Simulation summary

* Ag3CuI4 in P-43m, element: Ag: r2SCAN+rVV10, harmonic root-mean-square displacement of Ag along one axis at 298 K by r2SCAN with dispersion forces 0.246 Å